Computed values

Formula, Case, Method, Remark, "Change in work function on coating (the step in the vacuum level, with no band bending) [eV]"
bare rutile TiO2(110), "ordered monolayer of the phosphonic acid C8H19O3P (R-PO(OH)2 → RPO3H* + H*, R = octyl, H* on a surface anion), 3.49 molecules/nm², 2 per cell", rev-vdW-DF2, "this kind of calculation missed its lab check; sensitive to the slab's thickness; such changes were mostly too negative; protons moved, so the layer isn't quite the equation's product", -1.47